First-principles data

trigonal Nb2WSi3C6 (P3m1), As_C center (site 1 of 6), 1 out of 24 by r2SCAN meta-GGA -> unit-cell parameter a 3.223 Å, lattice parameter c 16.46 Å, mean dopant-site bond length (CN = 4) 2.230 Å, volume change per atom 2.837 %